Calculated properties

monoclinic Si8Ge7Sn [Cm], neutral antisite Sn on the Si sublattice (site 5 of 8), 48-atom supercell, referenced to the pure elements / DFT-LDA (remark: doubtful: it includes the strain energy of another functional's geometry) / energy of formation -0.07 eV